Calculated properties

- ZnFrI3 [Cmc21, No. 36]: HSE06 calculated smallest direct gap 4.161 eV
- Ag2AuSiSe4 [I-42m, No. 121], (100) face, 11.5 Å slab: HSE06 calculated smallest direct gap 0.441 eV
- scheelite-type TcCsO4, (001) face, 7.0 Å slab: HSE06 calculated smallest direct gap 5.371 eV
- Mg2Nb2O7 [C2/m]: HSEsol calculated smallest direct gap 5.226 eV
- CsBi2F7, (100) film, about 7 Å thick (on the ordered crystal's own axes), with H for the outermost F: HSEsol calculated smallest direct gap 4.806 eV
- Bi2Te3 [R3m, No. 160], 2D slab, 1L: HISS calculated smallest direct gap 1.891 eV [observed: bulk Bi2Te3 (R-3m): smallest direct gap = 0.18 eV]
- TaLaO4 [I41/a, No. 88]: N12-SX calculated smallest direct gap 6.595 eV
- TlScGeCl6 [P312, No. 149], (11-20) face, 13.4 Å slab: vdW-DF3-opt2 calculated smallest direct gap 3.257 eV
- BaGeAs2 [I-42d]: N12-SX calculated smallest direct gap 1.208 eV
- AgNaF2 [C2/m, No. 12], (100) face, 13.6 Å slab: HSE06 calculated smallest direct gap 3.900 eV
- ordered Cd0.5Zn0.5S [Pna21, No. 33], (110) face, 10.3 Å slab: HISS calculated smallest direct gap 3.131 eV
- MgCd2Zn2Se5 [R3m], (11-20) surface, 8.3 Å film: HSE06 calculated smallest direct gap 2.642 eV
- BeRbF3 [P212121, No. 19], (001) face, 6.3 Å slab: HSEsol calculated smallest direct gap 8.308 eV
- VGaO4 [C2/m, No. 12]: HISS calculated smallest direct gap 4.622 eV
- SnPb4S4Se [Imm2, No. 44]: HISS+SOC calculated smallest direct gap 0.252 eV
- HgBa2AsSb [P21/m, No. 11], (010) face, 9.4 Å slab: r2SCAN+SOC calculated smallest direct gap 1.094 eV
- SrAsH [P21/m, No. 11], (110) face, 12.6 Å slab: HISS calculated smallest direct gap 1.784 eV
- CeH2P2O6 [P-3m1, No. 164], 2D slab, 1L: HSE06+D3 calculated smallest direct gap 3.439 eV
- Ba4SbTe2Cl [I4/mmm, No. 139], (100) face, 6.9 Å slab: HSE06 calculated smallest direct gap 1.534 eV
- Zn2Ca3As4 [C2/m, No. 12], (010) face, 8.2 Å slab: HSE06 calculated smallest direct gap 0.701 eV
- ordered SrS0.2Se0.8 [I4/mmm, No. 139]: PBEsol calculated smallest direct gap 2.102 eV
- CaRbCl3 [P4/mbm, No. 127], (100) face, 7.4 Å slab: WC calculated smallest direct gap 5.421 eV
- GaAuAg2F6 [C2/m, No. 12], (010) face, 17.1 Å slab: HISS calculated smallest direct gap 3.938 eV
- HgZn2SSe2 [Cm]: HSE06 calculated smallest direct gap 1.408 eV